DFT results

bixbyite In2O3 (space group Ia-3, No. 206), N incorporated on the O sublattice complexed with the In vacancy, charge 0, spin 1, on the In site with 6 O at a mean 2.19 Å, about C1 symmetry, nucleus: In with 5 O at 2.13 to 2.17 Å and 1 N at 2.50 Å, 2.5 Å from the atom with the most spin by HSE06 hybrid DFT (remark: the isotropic part lacks core polarization) -> ¹¹⁵In HFC tensor principal value closest to zero 61.5 MHz, indium-115 hyperfine tensor eigenvalue with the second-largest absolute value 62.9 MHz, largest-magnitude principal component of the indium-115 hyperfine interaction 91.3 MHz
tetragonal MoSi2 (space group I4/mmm, No. 139), diffusion of interstitial H, slowest axis [001], without tunneling correction by r2SCAN + harmonic transition-state theory (remark: not checked against measurements) -> common logarithm of the diffusion constant in m² s⁻¹ at 100 °C -15.7, common logarithm of the diffusion constant in m² s⁻¹ at 400 °C -11.1, common logarithm of the diffusion constant in m² s⁻¹ at 800 °C -8.9, Arrhenius activation energy Ea of diffusion at 400 °C 0.78 eV, log10 of the diffusion pre-exponential factor D0 (m²/s) at 400 °C -5.3
P21/c Hf0.5Zr0.5O2 with 12.5% of the cations replaced by Sc and 6.25% by W, unstressed, disorder represented by a single Hf13Zr13Sc4W2O64 quasirandom cell by r2SCAN meta-GGA (remark: not checked against measurements) -> mean optical dielectric constant 4.82
Zn on Si's site near the interface of amorphous SiO2 on amorphous InGaZnO4 (model 2), 1.6 Å into the amorphous SiO2 from interface 2, at a site bonded to 4 O by HSE06 hybrid DFT (remark: one site in one model) -> net spin magnetic moment in charge state -2 0.00 Bohr magnetons, nearest-neighbor distance of the Zn atom, to O, charge state -2 1.837 Å, intrinsic atomic orbital charge, Zn atom, q = -2 1.54 e
otherwise clean InSb(110) surface, reaction C2H5* + H* → C2H6(g) (recombinative desorption) at two bonded surface atoms (In-C2H5 and Sb-H), slab model with a 1.80 nm² lateral cell by r2SCAN+rVV10 -> Bader net atomic charge on the reacting Sb atom, transition state -0.32 e, Bader net atomic charge on the reacting In atom, transition state 0.68 e, Bader net atomic charge on the reacting H atom, transition state -0.10 e, Bader net atomic charge on the reacting C atom, transition state -0.30 e
AlH(CH3)2* ⟶ Al(CH3)2* + H* on a 2.5 nm⁻² EtCp-precovered, Al-terminated RuAl(100) surface, slab area 1.61 × 10⁻¹⁴ cm² per cell by rev-vdW-DF2 (remark: this method missed its lab check on clean surfaces' barriers; the layer rearranges into a higher form than its reference, and a lower one may exist; the search may have missed a lower arrangement of the layer; the clean surface's cell may differ in width) -> ΔΔE_TS (covered − clean, each vs. gas phase) 1.13 eV
polar orthorhombic (Pca21) Hf0.5Zr0.5O2 with Ba on 6.25% of the cation sites and W on 6.25% of the cation sites, stress-free, single Hf14Zr14Ba2W2O64 special quasirandom structure, collective polarization reversal through the nonpolar tetragonal intermediate by r2SCAN+rVV10 (remark: not checked against measurements; the tetragonal structure is distorted) -> switching barrier Eb 12.2 meV per formula unit, relative energy of the reversed state (initial state = 0, dopants not redistributed) -17.4 meV per formula unit, Ps along c (ΔP/2) 42.8 μC/cm2
α-quartz SiO2 (space group P3221), P on Si's site next to S on O's site, charge 0, spin 1/2, about C1 symmetry, nucleus: O with 2 Si at 1.61 Å, 4.81 Å from the atom with the most spin by HSE06 hybrid DFT (remark: this charge is never the stable one) -> ¹⁷O A_iso -8.80 MHz, ¹⁷O dipolar hyperfine coupling T (A∥ = a_iso + 2T) -1.63 MHz, ¹⁷O quadrupole coupling constant -5.63 MHz, quadrupole asymmetry parameter 0.27, local spin population from Voronoi analysis 0.016 electrons, site-projected net spin of s character (PAW sphere) 0.001 electrons
cubic BeTe (space group F-43m, No. 216), pure shear stress on the (111) plane in the [1-10] direction by DFT (PBEsol) (remark: the same calculation in r2SCAN missed its lab check) -> ideal shear strength (ISS) taken as the first peak in true stress 7.03 GPa
LiF surface with (100) orientation, ligand transfer F* + In(CH3)3 → CH3* + InF(CH3)2, which hands CH3 to a top Li atom (originally bonded to 5 F), periodic surface cell, 1.18 nm² in area by r2SCAN+rVV10 (remark: the ligand ends on another atom) -> ΔE_ZPE for the reaction, from isolated reactants to isolated products -0.04 eV
inward diffusion of S at the W(100) surface, 1.2 S atoms/nm², from its most stable site on the surface to that 2.15 to 4.3 Å deep by BEEF-vdW on rescaled rev-vdW-DF2 geometries (remark: not checked against measurements; the saddle leads to a state with a displaced host atom) -> overall barrier height excluding zero-point energy 6.59 eV
otherwise hydrogen-terminated Si(001) 2x1 surface with non-rebonded SB-type steps, reaction Si3H8(g) → SiH(SiH3)2* + H* (dissociative adsorption) at two neighbouring atoms of a step's edge (bare Si and bare Si), slab model with a 4.73 nm² lateral cell by transition-state theory on rev-vdW-DF2//r2SCAN+rVV10 (remark: r2SCAN+rVV10 missed its lab check on barriers; a spin crossing wasn't calculated; its electronic state is in doubt) -> log₁₀ of the rate of crossing the barrier from the gas, per free site, in s⁻¹, at p = 1 Torr and T = 400 °C 2.1, log₁₀ of the rate of crossing the barrier from the gas, per free site, in s⁻¹, at p = 1 Torr and T = 600 °C 2.1, log₁₀ of the rate of crossing the barrier from the gas, per free site, in s⁻¹, at p = 1 Torr and T = 800 °C 2.2, log₁₀ of the rate of crossing the barrier from the gas, per free site, in s⁻¹, at p = 1 Torr and T = 1000 °C 2.3, lg(k/s⁻¹), adsorbed state → TS, at 400 °C 10.4, lg(k/s⁻¹), adsorbed state → TS, at 600 °C 11.0
dissociation of aqueous [VO(NH3)(H2O)4]²⁺ into [VO(NH3)(OH)(H2O)3]⁺ and H⁺ by r2SCAN-D4/SMD//B3LYP-D4 with no outer waters and a literature proton hydration energy (remark: the same calculation in ωB97M-V/SMD missed its lab check; the method's mean absolute error on like measurements is 4.0 log units) -> acidity constant pK_a at 25 °C -0.8
cubic Zn3MgSe4 (space group P-43m, No. 215), Ar in an interstitial position, ordered alloy by HSE06 hybrid DFT (remark: the carriers may be the host's own; a lower state may be missing; the guest may have taken a host atom's site; the host's gap may be too narrow; this method missed its lab check) -> trap level Et − Ev (2+/0) 0.74 eV, trap depth Ec − Et (2+/0) 1.90 eV
added silver atom in borosilicate glass with B:Si = 4:15, net charge +1, mean of the cells by RPA on r2SCAN's orbitals (remark: not checked against measurements; the glass is a bond-switching model; from 1 of 2 cells) -> ΔEm relative to r2SCAN for migration 10 Å from the lowest site -0.04 eV
aniline adsorbed on chlorinated α-Al2O3(0001), with 5.1 terminal Cl and 5.1 bridging OH per nm², undissociated, 0.73 molecules/nm² by rev-vdW-DF2//r2SCAN+rVV10 (remark: not checked against measurements; distant slab atoms move, so it may depend on the cell's size; at best metastable, as a reacted form is lower in r2SCAN+rVV10) -> adsorbate binding energy Eb (more negative = stronger binding) -0.74 eV